DFT results

* Hf5WZn2 (I4/mmm, tetragonal): PBEsol (remark: doubtful: it relaxed to a cell whose proportions differ from the given one's by over 8%) lowest optical phonon at the zone centre (negative if imaginary) 60.05 cm⁻¹
* Ba2SrScO6 (Fm-3m), at 8 GPa: PBEsol volume 15.1 Å³ per atom
* Hf8NiCo3 (P4/mmm, tetragonal), +2.25% biaxial strain in the (001) plane: optPBE-vdW calculated band gap 0.00 eV
* C2Cl4N3As (Cmcm), on the lattice of C2Cl4N3P: HISS calculated band gap 4.79 eV